{"formula": "magnesiochromite (MgCr2O4)", "xc": "r2SCAN", "modulus of rigidity (G) [GPa]": 74.6, "Young's modulus E [GPa]": 198}
{"formula": "hexagonal TmNi4B", "sg": "No. 191", "xc": "PBE", "modulus of rigidity (G) [GPa]": 79, "Young's modulus E [GPa]": 205}
{"formula": "orthorhombic VNiSi", "sg": "No. 62", "xc": "r2SCAN", "modulus of rigidity (G) [GPa]": 98, "Young's modulus E [GPa]": 247}
{"formula": "Be3B2O3N2", "sg": "Cmc21", "xc": "PBE", "modulus of rigidity (G) [GPa]": 218, "Young's modulus E [GPa]": 513}
{"formula": "hexagonal YRu3B2", "sg": "No. 191", "case": "spin polarisation off", "xc": "r2SCAN", "modulus of rigidity (G) [GPa]": 112, "Young's modulus E [GPa]": 289}
{"formula": "rhombohedral TaB3", "sg": "No. 166", "xc": "r2SCAN", "modulus of rigidity (G) [GPa]": 205, "Young's modulus E [GPa]": 486}
{"formula": "rhombohedral NiCr2GeO6", "sg": "No. 146", "xc": "r2SCAN+U", "modulus of rigidity (G) [GPa]": 121, "Young's modulus E [GPa]": 308}
{"formula": "hexagonal LuTaN2", "sg": "No. 194", "xc": "r2SCAN", "modulus of rigidity (G) [GPa]": 196, "Young's modulus E [GPa]": 474}
{"formula": "hexagonal GdGa2", "sg": "No. 191", "xc": "r2SCAN", "modulus of rigidity (G) [GPa]": 63.2, "Young's modulus E [GPa]": 150}
{"formula": "orthorhombic HoIr2B2", "sg": "No. 70", "xc": "PBE", "modulus of rigidity (G) [GPa]": 50.2, "Young's modulus E [GPa]": 139}
{"formula": "SrHgTi2O6", "sg": "Immm", "xc": "PBE", "modulus of rigidity (G) [GPa]": 89, "Young's modulus E [GPa]": 229}
{"formula": "KBaRe2O6", "sg": "P4/mmm", "xc": "r2SCAN", "modulus of rigidity (G) [GPa]": 104, "Young's modulus E [GPa]": 267}
{"formula": "Lu2HgSe4", "sg": "Fd-3m", "xc": "r2SCAN+rVV10", "modulus of rigidity (G) [GPa]": 18.8, "Young's modulus E [GPa]": 51.3}
{"formula": "hexagonal K2ZnGe3", "sg": "No. 191", "case": "spin polarisation off", "xc": "r2SCAN", "modulus of rigidity (G) [GPa]": 25}
{"formula": "ZrPdZn2", "sg": "Cmcm", "xc": "r2SCAN", "modulus of rigidity (G) [GPa]": 24, "Young's modulus E [GPa]": 67}
{"formula": "Re5Ni", "sg": "P-62m", "xc": "r2SCAN", "modulus of rigidity (G) [GPa]": 146, "Young's modulus E [GPa]": 388}
{"formula": "orthorhombic Tb2CuAuZn2", "sg": "No. 26", "xc": "PBE", "modulus of rigidity (G) [GPa]": 18.6, "Young's modulus E [GPa]": 52}
{"formula": "2H-CsNiF3", "xc": "r2SCAN+rVV10", "modulus of rigidity (G) [GPa]": 14, "Young's modulus E [GPa]": 36}
{"formula": "Ta3Ni3SiB2", "sg": "P-62m", "xc": "r2SCAN", "modulus of rigidity (G) [GPa]": 152.1, "Young's modulus E [GPa]": 383}
{"formula": "monoclinic NaHS", "sg": "No. 11", "xc": "PBE", "modulus of rigidity (G) [GPa]": 7.7, "Young's modulus E [GPa]": 20}
{"formula": "CoNiBe2", "sg": "P4/mmm", "xc": "r2SCAN", "modulus of rigidity (G) [GPa]": 138.7, "Young's modulus E [GPa]": 341}
{"formula": "tetragonal TiSnTe", "sg": "No. 129", "xc": "r2SCAN", "modulus of rigidity (G) [GPa]": 53, "Young's modulus E [GPa]": 131}
{"formula": "L12 NbRu3", "xc": "r2SCAN", "modulus of rigidity (G) [GPa]": 134, "Young's modulus E [GPa]": 349}
{"formula": "TiGaAlGe", "sg": "I-4m2", "xc": "r2SCAN", "modulus of rigidity (G) [GPa]": 76, "Young's modulus E [GPa]": 187}
{"formula": "YbZnSi", "sg": "P63/mmc", "xc": "r2SCAN", "modulus of rigidity (G) [GPa]": 45, "Young's modulus E [GPa]": 109}
{"formula": "orthorhombic RhO2H", "sg": "No. 58", "case": "spin polarisation off", "xc": "r2SCAN", "modulus of rigidity (G) [GPa]": 100, "Young's modulus E [GPa]": 265}
{"formula": "hexagonal Tl2O", "sg": "No. 186", "xc": "r2SCAN+rVV10", "modulus of rigidity (G) [GPa]": 14, "Young's modulus E [GPa]": 36}
{"formula": "Cu3O4", "sg": "Pm-3n", "xc": "PBE", "modulus of rigidity (G) [GPa]": 20, "Young's modulus E [GPa]": 57}
{"formula": "tetragonal Rh4CuAl3", "sg": "No. 139", "xc": "r2SCAN", "modulus of rigidity (G) [GPa]": 108, "Young's modulus E [GPa]": 278}
{"formula": "Mn2Pd4AlSb", "sg": "P4/mmm", "xc": "r2SCAN", "modulus of rigidity (G) [GPa]": 31, "Young's modulus E [GPa]": 87}
{"formula": "monoclinic LiTa2WAu2", "sg": "No. 12", "xc": "r2SCAN", "modulus of rigidity (G) [GPa]": 41, "Young's modulus E [GPa]": 114}
{"formula": "Mg2PdF6", "sg": "P-31m", "xc": "r2SCAN+rVV10", "modulus of rigidity (G) [GPa]": 23, "Young's modulus E [GPa]": 57}